rev-vdW-DF2//r²SCAN+rVV10 gives the reaction O-H* + Ru(tmm)(CO)3 → O-Ru(CO)3(tmm·H)* (Ru(tmm)(CO)3 = tricarbonyl(trimethylenemethane)ruthenium) at a full inhibitor layer of tris(dimethylamino)(methyl)silane (bound by SiMe(NMe2)3 + H* → SiC5H15N2* + C2H7N; 1.4 per nm²) on a-SiO₂ slab with 4.1 surface OH per nm² (1.45 nm² cell) (remark: not checked against measurements; from a constrained structure, not a true saddle; one patch of a glass that a learned potential made; the slab has a lower form) an ETS − E(separated reactants) of 0.92 eV, a ΔE‡ (from the adsorbed state) of 1.52 eV and a change in transition-state energy on inhibition, inhibited minus uninhibited, most favourable site on each surface of 0.69 eV.